BeZnGe2Bi4 in I-4, tetragonal | PBEsol | elastic constant C33 67.41 GPa | elastic constant C44 27.27 GPa | Poisson's ratio (Hill average) 0.299 | longitudinal speed of sound in a polycrystal 3.159 km/s | transverse speed of sound in a polycrystal 1.693 km/s | elastic Debye temperature 182.4 K